Computed values

According to SevenNet-0 (machine-learned potential), orthorhombic Y₂Zr₂BiSb in Cmmm, No. 65 has a ΔHf of -0.7 eV/atom.

At the MS2 level, tetragonal RbMg₂Zn₂As₃ in P4̄m2, No. 115 (remark: doubtful: it includes the strain energy of another functional's geometry) shows a ΔHf of -0.5 eV/atom.

According to MACE-MPA-0 (machine-learned potential), trigonal Rb₂Li₄UO₆ in P3̄m1, No. 164 has a ΔHf of -2.3 eV/atom.

At the r2SCAN level, rhombohedral Co₃Pd₂ in R3̄m, No. 166 (spin-polarized, FM) shows a ΔHf of 0.1 eV/atom.

At the r²SCAN+rVV10 level, hexagonal Cr₂AlN in P6₃/mmc, No. 194 shows a ΔHf of -0.4 eV/atom.

At the MACE-MPA-0 (machine-learned potential) level, tetragonal Ba₂YTaO₆ in P4/mmm, No. 123 shows a ΔHf of -3.2 eV/atom.

According to PET-MAD-S 1.6 (machine-learned potential), tetragonal Ag₃TlGa₂Se₆ in I4̄, No. 82 has a ΔHf of -0.4 eV/atom.

At the LDA level, Ga4NP3 in P3m1 (remark: doubtful: it includes the strain energy of another functional's geometry) shows a ΔHf of -0.3 eV/atom.